Simulation summary

According to r2SCAN+rVV10, cleavage on the (0001) plane of PtSe2 (space group P-3m1) (1T polytype, cut between atomic planes 2.70 Å apart, with Se outermost on both sides) has a normal traction T$_{n}$ at rigid opening δ = 1.05 Å of 1.52 GPa, a normal traction T$_{n}$ at rigid opening δ = 1.4 Å of 1.35 GPa, a normal traction T$_{n}$ at rigid opening δ = 1.9 Å of 1.03 GPa, a normal traction T$_{n}$ at rigid opening δ = 2.6 Å of 0.63 GPa and a normal traction T$_{n}$ at rigid opening δ = 3.6 Å of 0.31 GPa.

At the PBEsol on HSE06 geometries level, a Pt$_{\mathrm{Hf}}$ center in HfZrO$_{4}$ (hafnium zirconate) (space group Pc) (polar orthorhombic phase, Hf and Zr in alternate (001) planes, charge -1, spin 1/2, about C1 symmetry, nucleus: Zr with 7 O at 2.03 to 2.28 Å, 3.22 Å from the atom with the most spin) (remark: hardly checked against measurements for such a metal; the isotropic part is numerically unsure by about 3 MHz; the isotropic part lacks core polarization) shows a ⁹¹Zr isotropic hyperfine coupling constant of 3.19 MHz.

At the HSE level, an Au$_{\mathrm{Zr}}$ center in monoclinic zirconium(IV) oxide (space group P2$_{1}$/c) (charge +2, spin 1/2, about C1 symmetry, nucleus: O with 4 Zr at 2.16 to 2.28 Å, 2.54 Å from the atom with the most spin) shows a site-projected net spin of p character (PAW sphere) of 0.025 electrons.

According to GGA-PBEsol, the band of the C-H stretch of CH3 bonded to N (the highest in wavenumber of 3 such; one mode per cell) at the reacting site after the step O-H* + Hf(NMe2)4 → O-Hf(NMe2)3* + HNMe2 on AlN(10$\bar{1}$0) with OH and H coadsorbed one per site on all first-layer Al and N atoms respectively (0.9 nm² surface cell) (remark: not checked against measurements; the product may have lower forms; rough, from few k-points) has an I$_{IR}$ per cell (in-plane, x + y) of 42 km/mol.